Computed values

When PbSe2O5 (P21/c) is calculated with r2SCAN, the energy above the convex hull is 0.0 meV/atom, the energy of cohesion is 3.74 eV atom⁻¹, the theoretical density is 5.74 g/cc and the formation energy with SOC is -0.936 eV atom⁻¹. In the lab, PbSe2O5 (monoclinic) shows a density of 5.93 g/cm³ (X-ray diffraction).
When Mn2 Sn1 Ti2 (Cmmm) is calculated with r2SCAN, the Ti 3d electron count per atom (filled states) is 2.9, the mean energy of the filled titanium 3d states measured from the Fermi level is -1.60 eV, the Mn 3d electron count per atom (filled states) is 5.7, the mean energy of the filled manganese 3d states measured from the Fermi level is -2.54 eV, the Sn 5s electron count per atom (filled states) is 1.5 and the mean energy of the filled tin 5s states measured from the Fermi level is -7.76 eV.